According to r2SCAN+rVV10, Sr2SiS4 (#4) has a ΔE_f of -1.84 eV per atom.